* RbSbF6 (rubidium hexafluoroantimonate) (space group R-3): DFT-PBE lowest optical-branch frequency at the BZ center (negative for an imaginary mode) 75.21 1/cm
* CuAu-ordered Ga2SbAs: PET-OMAD-S+D3(BJ) (machine-learned potential) lowest optical-branch frequency at the BZ center (negative for an imaginary mode) 65.16 1/cm
* Si2 Sn1 (space group I-4m2), +1.6% biaxial strain in the (110) plane: PET-MAD-S 1.6 (machine-learned potential) lowest optical-branch frequency at the BZ center (negative for an imaginary mode) 72.48 1/cm
* GeNiSi (space group F-43m): DFT-PBE lowest optical-branch frequency at the BZ center (negative for an imaginary mode) 214.3 1/cm
* fluorite-type PtSn2 (space group Fm-3m): DFT-PBEsol lowest optical-branch frequency at the BZ center (negative for an imaginary mode) 130.4 1/cm
* CdZn3SO3 (space group Pm), +0.75% biaxial strain in the (001) plane: DFT-PBEsol lowest optical-branch frequency at the BZ center (negative for an imaginary mode) 41.13 1/cm
* C2 Si1 Ti1 (space group R3m), +2% biaxial strain in the (0001) plane: DFT-r2SCAN lowest optical-branch frequency at the BZ center (negative for an imaginary mode) 189.7 1/cm, one-third of the trace of the high-frequency dielectric tensor 11.47, mean long-wavelength refractive index 3.387
* P1 Zn1 Zr1 (space group P-62m): SevenNet-l3i5 (machine-learned potential) lowest optical-branch frequency at the BZ center (negative for an imaginary mode) 61.52 1/cm
* Al1 Ga1 In1 Sb3 (space group P3m1): PET-MAD-S 1.6 (machine-learned potential) lowest optical-branch frequency at the BZ center (negative for an imaginary mode) 25.30 1/cm
* Hf1 Mg2 O6 Si1 (space group R3): DFT-PBE lowest optical-branch frequency at the BZ center (negative for an imaginary mode) 176.5 1/cm
* 2H-SiC (space group P63mc), +1.5% biaxial strain in the (0001) plane, other dimensions held: GFN1-xTB (tight binding) lowest optical-branch frequency at the BZ center (negative for an imaginary mode) 231.5 1/cm
* Ag (metallic silver) (space group R-3m): MACE-MPA-0 (machine-learned potential) lowest optical-branch frequency at the BZ center (negative for an imaginary mode) 54.64 1/cm
* P3 Sb5 Zr4 (space group Pm): PET-OMat-S (machine-learned potential) lowest optical-branch frequency at the BZ center (negative for an imaginary mode) 66.78 1/cm
* Al1 Ga4 N5 (space group I-4): MACE-MPA-0 (machine-learned potential) lowest optical-branch frequency at the BZ center (negative for an imaginary mode) 176.9 1/cm
* Ge1 O4 Si1 (space group Cmmm), -2% biaxial strain in the (001) plane: DFT-PBEsol lowest optical-branch frequency at the BZ center (negative for an imaginary mode) 164.9 1/cm
* Hg1 In1 (space group R-3m), -2.4% biaxial strain in the (0001) plane: DFT-r2SCAN (remark: doubtful: the k-mesh, or the interpolation on it, may be too coarse) lowest optical-branch frequency at the BZ center (negative for an imaginary mode) 59.48 1/cm